Simulation summary

| compound | system | method | remark | result |
|---|---|---|---|---|
| bare Ru(0001) | O atom (in C5O5W; bonded to C, and to Ru of the surface; O-C 1.21 Å, O-surface Ru 2.28 Å) of reacted W(CO)6 (split into C5O5W (on Ru) and CO (on Ru)), coverage 0.99 per nm² | RPBE ΔSCF on r²SCAN+rVV10 geometries | its lab check passed, but had no case like this; other products may be lower | BE(O 1s) relative to the Fermi edge with single-line experimental calibration 531.29 eV |
| the reaction Al(CH3CH(CH2)CH3)I* → Al(CH3CH(CH2)CH3)* + I* on Al-terminated γ-TiAl(110) | - | optB88-vdW//rev-vdW-DF2 | this method puts whole depositions too far uphill | ΔE_r (each adsorbed species calculated separately) 0.02 eV |
| cubic yttrium oxide | F substitutional on O, charge -1, atom: F with 4 Y at 2.30 to 2.40 Å and 5 O at 2.56 to 2.63 Å, part of the defect | HSE06 ΔSCF on r²SCAN geometries | such values missed their lab check, which had only other elements | F 1s core-level binding energy shift relative to substitutional F on the O site in charge state +1 -2.00 eV |
| freestanding Al2O3 thin film with (001) surfaces and 6 cation layers derived from the bulk θ structure (C2/m) | indexed on a 11.8 × 2.9 × 5.6 Å cell, 2×1 cell, with 2 × (O replaced by NH) on each face per 34 Å² cell | r²SCAN+rVV10 | not checked against measurements | mean interplanar spacing of cation planes 1 and 2 over both film surfaces, indexed from each surface inwards 2.627 Å; mean interplanar spacing of cation planes 2 and 3 over both film surfaces, indexed from each surface inwards 2.829 Å; mean interplanar spacing of cation planes 3 and 4 over both film surfaces, indexed from each surface inwards 2.603 Å |
| gas-phase reaction SiCl(OH)3 → Si(OH)3 + Cl | - | a collision-limit estimate on ωB97M(2)//PBE0-D3(BJ) | not checked against measurements | log10 of the upper limit to the high-pressure-limit rate constant (s⁻¹) at 200 °C -37.5; log10 of the upper limit to the high-pressure-limit rate constant (s⁻¹) at 300 °C -27.9; log10 of the upper limit to the high-pressure-limit rate constant (s⁻¹) at 400 °C -21.2 |
| tetragonal ZrO2:Ti (P42/nmc, Ti at 6.25% of cations) | 0 GPa, Zr30Ti2O64 quasirandom supercell, single configuration | DFT-HSE06 | not checked against measurements | calculated energy band gap (counting any defect levels) 5.22 eV |
| Ir(100) slab with a single Co-for-Ir substitution at 1.8 Å depth | - | rev-vdW-DF2 | the real surface reconstructs, unlike this one; its moment differs between functionals, so its structure may too | change in the slab's magnetic moment 1.3 μB |
| a free-standing (100) film of 6 cation layers cut from non-polar orthorhombic (Pbcn) HfO2 | indexed on a 4.9 × 5.7 × 5.2 Å cell, at +1.5% biaxial strain, bare | r²SCAN+rVV10 | the same calculation in HSE06 missed its lab check; the k-mesh can miss a band edge | mean bulk-based ionization potential (IP) of the top and bottom surfaces 8.12 eV |